DFT results

revPBE run on GeCrTe3, 2D sheet finished: largest single-site spin moment (m_max) = 3.095 μB